Computed values

Task: estimate the HSE06 hybrid DFT result for Hg3Cu6As4S12 [R3].
Answer: magnetic moment per atom 0.00 μB per atom

Q: What does r2SCAN meta-GGA give for CrNi2S4 [Cm]?
A: The magnetic moment per atom is 0.30 μB per atom.